1. HfBr4/H(1 ML, fcc)/Ru(0001), intact molecule, surface coverage 0.99 nm^-2: r²SCAN+rVV10 net Bader charge of the adsorbate 0.00 e, adsorbate-induced work function change -0.07 eV
2. PH on Mo(110): rev-vdW-DF2 net Bader charge of the adsorbate -0.66 e, change in work function due to adsorption of one adsorbate per 1.12 nm² -0.14 eV, wavenumber of the stiffest harmonic adsorbate mode 2259 cm-1